SnInSrH [P3m1, #156] by r²SCAN → r2SCAN gap without SOC 0.68 eV